Computed values

| Crystal | Symmetry | Method | Remark | Result |
|---|---|---|---|---|
| tetragonal CdIn2GeN4 | I-42m | HSE06 + spin-orbit coupling | - | intrinsic a-axis thermopower at 900 K -498 μV K⁻¹; Seebeck tensor component Scc at 900 K without doping -523 μV K⁻¹ |
| monoclinic CoSb2 | P21/c | r2SCAN + spin-orbit coupling | The undoped crystal's own electrons and holes change the coefficient by 10 μV/K or more up to 10²⁰ per cm³ at 300 K, up to 10²⁰ at 600 K and up to 10²¹ at 900 K, and the second set's often at heavier doping and lower temperature too. Those values, of which some even have their sign reversed, hang on the overlap, and on giving electrons and holes the same relaxation time. HSE06 gives these bands no gap | intrinsic Seebeck coefficient at room temperature 2 μV K⁻¹; intrinsic Seebeck coefficient at 600 K -1 μV K⁻¹; intrinsic Seebeck coefficient at 900 K -8 μV K⁻¹ |
| monoclinic Ag5InF8 | C2/m | r2SCAN + spin-orbit coupling | The undoped crystal's own electrons and holes change the coefficient by 10 μV/K or more up to 10¹⁸ per cm³ at 600 K and up to 10²⁰ at 900 K, and the second set's often at heavier doping and lower temperature too. Those values, of which some even have their sign reversed, hang on the gap, and on giving electrons and holes the same relaxation time. r2SCAN usually makes a gap too narrow. HSE06 gives these bands a gap of 2.23 eV; The holes are so heavy that they may hop rather than move in bands, which the calculation assumes | intrinsic Seebeck coefficient at 600 K -649 μV K⁻¹; intrinsic Seebeck coefficient at 900 K -445 μV K⁻¹ |
| orthorhombic BaPdAs2 | Cmcm | HSE06 + spin-orbit coupling | - | intrinsic a-axis thermopower at room temperature 14 μV K⁻¹; intrinsic a-axis thermopower at 600 K 29 μV K⁻¹; intrinsic a-axis thermopower at 900 K 31 μV K⁻¹; b-axis Seebeck coefficient αb (undoped, T = 300 K) -6 μV K⁻¹; b-axis Seebeck coefficient αb (undoped, T = 600 K) -6 μV K⁻¹; b-axis Seebeck coefficient αb (undoped, T = 900 K) -4 μV K⁻¹ |
| monoclinic indium(II) selenide | - | HSE06 + spin-orbit coupling | - | intrinsic Seebeck coefficient at 900 K -206 μV K⁻¹ |
| orthorhombic SrCaZnBi2 | Cmc21 | r2SCAN + spin-orbit coupling | The undoped crystal's own electrons and holes change the coefficient by 10 μV/K or more up to 10¹⁹ per cm³ at 300 K, up to 10²⁰ at 600 K and up to 10²⁰ at 900 K, and the second set's often at heavier doping and lower temperature too. Those values, of which some even have their sign reversed, hang on the overlap, and on giving electrons and holes the same relaxation time. r2SCAN can close a real gap. HSE06 gives these bands no gap | Seebeck tensor component Scc at room temperature without doping 36 μV K⁻¹; Seebeck tensor component Scc at 600 K without doping 43 μV K⁻¹; Seebeck tensor component Scc at 900 K without doping 48 μV K⁻¹ |
| monoclinic Cu2ZrTeSeS | C2/m | r2SCAN + spin-orbit coupling | The undoped crystal's own electrons and holes change the coefficient by 10 μV/K or more up to 10¹⁹ per cm³ at 600 K and up to 10¹⁹ at 900 K, and the second set's often at heavier doping and lower temperature too. Those values hang on the gap, and on giving electrons and holes the same relaxation time. r2SCAN usually makes a gap too narrow. HSE06 gives these bands a gap of 0.70 eV | Seebeck coefficient along the most conductive principal axis at room temperature without doping 317 μV K⁻¹; Seebeck coefficient along the most conductive principal axis at 600 K without doping 188 μV K⁻¹; Seebeck coefficient along the most conductive principal axis at 900 K without doping 136 μV K⁻¹; intrinsic thermopower along the second most conductive direction at room temperature 413 μV K⁻¹; intrinsic thermopower along the second most conductive direction at 600 K 261 μV K⁻¹; intrinsic thermopower along the second most conductive direction at 900 K 218 μV K⁻¹ |
| trigonal Tl2SnAs2S6 | P-3 | HSE06 + spin-orbit coupling | - | intrinsic a-axis thermopower at 900 K -630 μV K⁻¹; Seebeck tensor component Scc at 900 K without doping 201 μV K⁻¹ |
| BiSb3Te3S3 | Cm | r2SCAN + spin-orbit coupling | The undoped crystal's own electrons and holes change the coefficient by 10 μV/K or more up to 10¹⁸ per cm³ at 300 K, up to 10¹⁹ at 600 K and up to 10¹⁹ at 900 K, and the second set's often at heavier doping and lower temperature too. Those values, of which some even have their sign reversed, hang on the gap, and on giving electrons and holes the same relaxation time. r2SCAN usually makes a gap too narrow. HSE06 gives these bands a gap of 0.27 eV | Seebeck coefficient along the most conductive principal axis at room temperature without doping -46 μV K⁻¹; Seebeck coefficient along the most conductive principal axis at 600 K without doping -44 μV K⁻¹; Seebeck coefficient along the most conductive principal axis at 900 K without doping -46 μV K⁻¹; intrinsic thermopower along the second most conductive direction at room temperature -66 μV K⁻¹; intrinsic thermopower along the second most conductive direction at 600 K -58 μV K⁻¹; intrinsic thermopower along the second most conductive direction at 900 K -56 μV K⁻¹ |
| orthorhombic CdZnTeSe | I212121 | r2SCAN + spin-orbit coupling | The undoped crystal's own electrons and holes change the coefficient by 10 μV/K or more up to 10¹⁸ per cm³ at 900 K, and the second set's often at heavier doping and lower temperature too. Those values hang on the gap, and on giving electrons and holes the same relaxation time. r2SCAN usually makes a gap too narrow. HSE06 gives these bands a gap of 1.41 eV | intrinsic a-axis thermopower at 600 K -573 μV K⁻¹; intrinsic a-axis thermopower at 900 K -378 μV K⁻¹; b-axis Seebeck coefficient αb (undoped, T = 600 K) -569 μV K⁻¹; b-axis Seebeck coefficient αb (undoped, T = 900 K) -378 μV K⁻¹; Seebeck tensor component Scc at 600 K without doping -623 μV K⁻¹; Seebeck tensor component Scc at 900 K without doping -415 μV K⁻¹ |
| orthorhombic Ba3SnO | Imma | r2SCAN + spin-orbit coupling | The undoped crystal's own electrons and holes change the coefficient by 10 μV/K or more up to 10¹⁹ per cm³ at 300 K, up to 10²⁰ at 600 K and up to 10²⁰ at 900 K, and the second set's often at heavier doping and lower temperature too. Those values hang on the gap, and on giving electrons and holes the same relaxation time. r2SCAN usually makes a gap too narrow. HSE06 gives these bands a gap of 0.02 eV | intrinsic Seebeck coefficient at room temperature -2 μV K⁻¹; intrinsic Seebeck coefficient at 600 K 26 μV K⁻¹; intrinsic Seebeck coefficient at 900 K 26 μV K⁻¹ |
| orthorhombic HgZn3Se4 | Pmn21 | HSE06 + spin-orbit coupling | - | intrinsic a-axis thermopower at 900 K -634 μV K⁻¹; b-axis Seebeck coefficient αb (undoped, T = 900 K) -660 μV K⁻¹; Seebeck tensor component Scc at 900 K without doping -733 μV K⁻¹ |